Calculated properties

compound & system & method & remark & result \\
\hline
regular Zn-O bond near the a-Al$_2$O$_3$/a-InGaZn$_4$O$_7$ interface & 0.2 Å into the amorphous Al2O3 from interface 1, total charge 0, reaction: among the atoms of Zn-O + HF, a step that breaks Zn-O, O-H, O-Al, Al-O, Al-O, Al-O, Al-O and F-H and forms Ga-O, O-Al, O-Al, O-Al, Al-O, Al-F, Al-O, Al-O, Al-O, Al-F, Al-O and O-H & HSE06 & one path at one site in one model; a more direct path may be much lower; an end point may not be fully relaxed; may include a change elsewhere in the stack; more than one step, with one saddle converged; not checked against measurements & energy of the transition state with respect to the neutral site plus free HF 0.77 eV \\
bare Ru(0001) & band of the Ru-B stretch of B bonded to two Cl and three Ru (mixed with the skeletal bend at B bonded to two Cl and three Ru; one mode per cell) at the reacting site after the step BCl3 → BCl2* + Cl*, 1.0 nm² cell & PBEsol & the product may have lower forms & ⟨d⟩ of the stretching bonds 2.179 Å \\